With r2SCAN ΔSCF on r2SCAN+rVV10 geometries, we obtain for a Si atom (in C3H9OSi; bonded to O and 2 C, and to O of the surface) of the adsorbed product of the step O-H* + SiMe3(OMe) → O-SiMe2(OMe)* + CH4 on a-SiO2 functionalized with OH at 4.1 groups/nm² (coverage = 0.69/nm2) (remark: its lab check passed, but had no case like this; one small patch, and a learned potential made the glass; the surface is metastable, as it has a lower form; the product may have lower forms) a core-level Si 2p3/2 binding energy (from the vacuum level of the adsorbate-free surface, calibrated to one measured line) of 107.37 eV, a core-level Si 2p3/2 binding-energy shift (relative to the substrate's own line) of -1.49 eV, an initial-state part of the Si 2p3/2 shift (relative to the substrate's own line) of -1.47 eV and a final-state (screening) part of the Si 2p3/2 shift (relative to the substrate's own line) of -0.02 eV.
Calculations on gaseous TaMe⁺ (quartet, cation of: methyltantalum) with ωB97M-V//ωB97X-D3(BJ) (remark: the doublet is spin-contaminated, so the true gap may differ much) yield an electronic energy of the doublet relative to the quartet of 0.21 eV.
With transition-state theory on ωB97M(2)//PBE0-D3(BJ), we obtain for the gas-phase reaction LiEt → LiH + C2H4 (remark: not checked against measurements; the saddle lies below the separated products) a log10 of the high-pressure rate constant in s⁻¹ (200 °C) of 3.6, a log10 of the high-pressure rate constant in s⁻¹ (300 °C) of 5.2 and a log10 of the high-pressure rate constant in s⁻¹ (400 °C) of 6.4.
With r2SCAN on r2SCAN+rVV10 geometries, we obtain for intact adsorbed ZrCl4 on a-Al2O3 functionalized with OH at 7.2 groups/nm² (coverage = 0.90/nm2) (remark: one small patch, and a learned potential made the glass; the surface is metastable, as it has a lower form; a bond of the surface opens) a shift of the vacuum level by the adsorbate (relative to the adsorbate-free surface) of 1.42 eV.